DFT results

r²SCAN+SOC gives mobile electrons in hexagonal ZnIn2S4 [No. 164] (remark: The undoped crystal's own electrons and holes change the coefficient by 10 μV/K or more up to 10¹⁸ per cm³ at 600 K and up to 10¹⁹ at 900 K, and the second set's often at heavier doping and lower temperature too. Those values hang on the gap, and on giving electrons and holes the same relaxation time. r2SCAN usually makes a gap too narrow. HSE06 gives these bands a gap of 1.00 eV) a maximum power factor divided by relaxation time at 300 K of 1.8 ×10¹⁰ W/(m K² s), a maximum power factor divided by relaxation time at 600 K of 4.0 ×10¹⁰ W/(m K² s) and a maximum power factor divided by relaxation time at 900 K of 5.8 ×10¹⁰ W/(m K² s). HSE06+SOC gives mobile electrons in YAg2ScO4 [No. 164] a maximum power factor per unit relaxation time (PF/τ) for Seebeck magnitudes ≥ 100 μV/K at 600 K of 11 ×10¹⁰ W/(m K² s) and a maximum power factor per unit relaxation time (PF/τ) for Seebeck magnitudes ≥ 100 μV/K at 900 K of 25 ×10¹⁰ W/(m K² s). r²SCAN+SOC predicts that p-type conduction in Sr2LaNbO6 [No. 14] (remark: The holes are so heavy that they may hop rather than move in bands, which the calculation assumes) has a maximum power factor divided by relaxation time at 300 K of 15 ×10¹⁰ W/(m K² s), a maximum power factor divided by relaxation time at 600 K of 19 ×10¹⁰ W/(m K² s) and a maximum power factor divided by relaxation time at 900 K of 20 ×10¹⁰ W/(m K² s). r²SCAN+SOC predicts that p-type conduction in BaVO2(AsO4) [No. 14] has a maximum power factor divided by relaxation time at 600 K of 11 ×10¹⁰ W/(m K² s) and a maximum power factor divided by relaxation time at 900 K of 9.9 ×10¹⁰ W/(m K² s).